{"compound": "aqueous [Fe(S2O3)(H2O)5]⁺", "system": "octahedral, sextet, ligand bound by 1 S; ligand, in any protonation state: thiosulfate", "method": "B3LYP-D4/C-PCM with no outer waters", "Fe–S(ligand) bond length [Å]": 2.325, "minimum Fe–O(H2O) bond distance [Å]": 2.076, "maximum Fe–O distance to coordinated water [Å]": 2.146}